First-principles data

When Na7TaO6 (R3) is calculated with GW (G₀W₀@r2SCAN), the computed minimum direct energy gap is 4.948 eV.
When tetragonal Sn₃Si₇ (I4̄m2) (under an applied pressure of 1.5 GPa) is calculated with HISS (remark: doubtful), the computed minimum direct energy gap is 0.226 eV.
When half-Heusler TiIrAs (F-43m) is calculated with LDA, the computed minimum direct energy gap is 0.944 eV.
We ran r2SCAN on orthorhombic Mg₂GeO₄ (magnesium orthogermanate) (Imma) (+2% uniaxial deformation along [001]) and found that its computed minimum direct energy gap is 3.794 eV. Experimentally, Mg2GeO4 (spinel, Fd-3m) has an optical gap of 5.1 eV (film, spectroscopic ellipsometry).